DFT results

When the [Cr(H$_3$SiO$_4$)(H$_2$O)$_5$]2+ cation in aqueous media (octahedral, quartet, ligand bound by 1 O, protonated at O ×3; ligand, in any protonation state: silicate) is calculated with B3LYP-D4/C-PCM with 12 explicit outer waters, the average Cr–O(ligand) bond length is 1.923 Å, the average Cr–O distance to the coordinated water molecules is 2.018 Å, the number of H-bonds donated by the solute to the outer waters is 10 and the H-bond count with outer waters (solute as acceptor) is 3.